Within PBEsol, the (010) facet of PtTiSi (Pnma) (film thickness 7.6 Å) is found to have a surface energy per unit area of 2.54 J m-2.
The (10-10) surface of BaTaS3 (P63/mmc) (17.6 Å film) was studied in PET-OMat-S (machine-learned potential), where its surface energy per unit area equals 0.16 J m-2.
Within PBE, a neutral vacancy on the sodium sublattice (V_Na) in CrNaN₂ (I4̄2d) (32-atom host supercell) is found to have an electronic density of states near the Fermi level (within about 0.4 eV) of 0.429 states/eV per atom, a spin polarization ratio near the Fermi energy of 22.08 %, a cell spin magnetic moment of 5.025 Bohr magnetons and a largest local spin magnetic moment μ_spin of 0.713 Bohr magnetons.
Within r²SCAN, the (112̄0) facet of GeSiCSn (R3m) (film thickness 5.7 Å) is found to have an electronic density of states near the Fermi level (within about 0.2 eV) of 0.424 states/eV per atom.
Within PBE, a neutral N interstitial in In5GaN6 (Pmm2) (24-atom cell) is found to have a largest atomic shift in the host crystal of 0.622 Å.
An isolated sheet of Sb₄S₃SeTe₂ was studied in PBE (remark: doubtful), where its conduction band minimum below the vacuum level equals 4.47 eV.
Within r²SCAN, the (001) facet of TiSi2-type TiGe₂ (film thickness 10.9 Å) is found to have a surface energy per unit area of 1.65 J m-2.
Within PBEsol, the (110) facet of Heusler AlRu₂Ta (film thickness 6.5 Å) is found to have an E_vac − E_F of 4.66 eV.
Within PBE, the (010) facet of TaTiSi₄ (Amm2) (film thickness 3.6 Å) is found to have a mean distance to the closest neighbouring atom of 2.473 Å, a film thickness (nucleus to nucleus) of 3.413 Å and a minimum distance between any two atoms of 2.366 Å.
Within PBEsol, NiCuS₂ (P3m1) is found to have a calculated bandgap of 0.00 eV.
Within PBEsol, the (101̄0) facet of FeCo (R3̄m) (film thickness 5.7 Å) (remark: doubtful) is found to have a net magnetic moment μ of 2.18 μ_B/atom.
Within PBEsol, the (010) surface of InAl3As4 (Cm) (8.2 Å film) is found to have a mean distance to the closest neighbouring atom of 2.464 Å, a film thickness (nucleus to nucleus) of 6.901 Å and a minimum distance between any two atoms of 2.426 Å.
Within PBE, magnesium substituting for lithium (Mg_Li) (next to 4 As, 4 Fe and 1 P) in Fe₂Li₂PAs (P4mm) (25% Mg-doped) is found to have an electronic density of states near the Fermi level (within about 0.4 eV) of 0.492 states/eV per atom.
Within PBEsol, Bi₃Co₄Zr₄Sb (P4̄3m) is found to have an enthalpy of formation of -0.50 eV atom⁻¹.
Within MACE-MPA-0+D3(BJ) (machine-learned potential), an isolated sheet of GeCr₂SiTe₆ (R3) (layer count 1) is found to have an enthalpy of formation of -0.07 eV atom⁻¹.
Vanadium substituting for molybdenum (site 1 of 3) in MoSTe (Cm) (substituted fraction x = 1/9) was studied in PBE+D3(BJ), where its length of lattice vector a equals 13.16 Å, its unit-cell edge length b equals 3.341 Å, its c-axis length equals 9.859 Å, its mean dopant–neighbour distance over the 6 closest atoms equals 2.606 Å and its per-atom volume change ΔV/V_0 equals -1.240 %.
The (110) facet of rock-salt ScN (film thickness 6.3 Å) was studied in PET-OMAD-S (machine-learned potential), where its surface energy per unit area equals 2.72 J m-2.
Hf₂SiGeO₈ (Immm) was studied in MACE-MPA-0 (machine-learned potential), where its volume per atom equals 10.7 Å³/atom.
Within r²SCAN, Mg substituting for Al (next to 2 N) in In2Al2N3P (Pmm2) (1 in 8) (remark: doubtful: it includes the strain energy of another functional's geometry) is found to have an energy of substitution of 0.43 eV.
Within r²SCAN, indium substituting for cadmium (In_Cd) (site 2 of 2) in HgZnCd₂Mg₂Te₆ (C2) (16.7% In-doped) is found to have a length of lattice vector a of 6.490 Å, a unit-cell edge length b of 19.31 Å, a c-axis length of 6.499 Å, a mean dopant–neighbour distance over the 4 closest atoms of 2.885 Å and a per-atom volume change ΔV/V_0 of 0.989 %.
Arsenic substituting for sulfur (As_S) in O1-TiLiS₂ (25% As-doped) was studied in optB88-vdW, where its electronic density of states near the Fermi level (within about 0.4 eV) equals 0.455 states/eV per atom.
Within PET-MAD-S 1.6 (machine-learned potential), Ti₂Zr₂HfN₅ (Immm) is found to have an arithmetic mean of the Voigt and Reuss shear moduli of 138.4 GPa, a Young's modulus (Voigt–Reuss–Hill average) of 344.8 GPa, a largest normal-mode wavenumber at the simulation cell's Brillouin-zone center of 560.0 cm^-1 and a mixing enthalpy with respect to Immm HfZr₄N₅ and Immm HfTi₄N₅ of 37.20 meV atom⁻¹.
Within PBE+D3, an isolated sheet of ordered SnSe₀.₇₅S₁.₂₅ (Cm) (2 monolayers) (remark: doubtful) is found to have an ionization potential of 6.27 eV.
Within PBEsol, the (110) facet of Zn₂AuMn (P4/mmm) (film thickness 5.9 Å) is found to have a mean distance to the closest neighbouring atom of 2.632 Å, a film thickness (nucleus to nucleus) of 4.218 Å and a minimum distance between any two atoms of 2.542 Å.
The (010) surface of TiTaGe2 (Amm2) (4.5 Å film) was studied in LDA, where its surface energy per unit area equals 1.91 J m-2.
The (100) surface of Co2NiSi6 (I4/mmm) (5.7 Å film) was studied in PBE, where its E_vac − E_F equals 4.86 eV.
The (010) facet of Ti₂ZrHfO₈ (Imm2) (film thickness 10.1 Å) was studied in r²SCAN, where its surface energy per unit area equals 1.03 J m-2.
A neutral Co vacancy in Co2NiAl3 (P-3m1) (36-atom cell) was studied in PBE (remark: doubtful), where its cell spin magnetic moment equals 4.601 Bohr magnetons.
Within PET-OMAD-S (machine-learned potential), the (100) facet of Co₃PtPd₂O₆ (C2/m) (film thickness 4.9 Å) is found to have a surface energy per unit area of 1.87 J m-2.
A (001)-oriented slab of ordered Sn₀.₅Ge₀.₅O₂ (approximately 8 Å in thickness, {101}-oriented with respect to the parent tetragonal axes) was studied in PBEsol, where its conduction band minimum below the vacuum level equals 6.32 eV.
Within rVV10, PtSn₂S₃Se₃ (Cm) is found to have a volume per atom of 23.7 Å³/atom.
Within PBE, a neutral vacancy on the tungsten sublattice (V_W) in ordered W₀.₂₅Mo₀.₇₅N (P3̄m1) (32-atom host supercell) is found to have an electronic density of states near the Fermi level (within about 0.4 eV) of 0.396 states/eV per atom.